cubic Li2O(111)/orthorhombic BiTaO4(010) junction by r2SCAN+rVV10 with HSE06 band edges => valence offset (film less substrate) -0.155 eV, conduction offset (film less substrate) 2.30 eV